{"formula": "Cu2Al2SeSTe2", "sg": "C2", "xc": "r2SCAN", "remark": "without LO-TO splitting", "highest-frequency Γ mode without LO–TO splitting [cm^-1]": 383}
{"formula": "tin nickel fluoride (Sn2NiF6)", "sg": "P-3", "xc": "rVV10", "a [angstrom]": 5.852, "cell length c [angstrom]": 4.148, "calculated density [g/cc]": 5.536, "mean NN distance [angstrom]": 2.150}
{"formula": "Al2BInN4", "sg": "P-42m", "case": "under 10 GPa", "xc": "HLE17", "theoretical energy band gap [eV]": 2.68}
{"formula": "strontium magnesium oxide (SrMg3O4)", "sg": "Pm-3m", "xc": "OFR2", "atomic volume [Å³/atom]": 11.8}
{"formula": "AlOPZn", "sg": "Pca21", "xc": "r2SCAN", "ΔE_f [eV per atom]": -1.23}
{"formula": "intermetallic ZrCu2Ga", "sg": "Fm-3m", "case": "-2.25% [111] uniaxial strain, lateral dimensions fixed", "xc": "r2SCAN", "mean NN distance [angstrom]": 2.603, "min. Zr–1NN distance [angstrom]": 2.642, "longest Zr–neighbour distance in the first coordination sphere [angstrom]": 2.661}
{"formula": "CaZn3O4", "sg": "Amm2", "xc": "PBEsol", "remark": "doubtful", "average electronic part of the relative permittivity": 4.475, "n_avg (long-wavelength limit, mean over directions)": 2.115}
{"formula": "cesium potassium indium chloride (CsK2InCl6)", "sg": "R-3", "xc": "BLYP", "atomic volume [Å³/atom]": 38.0}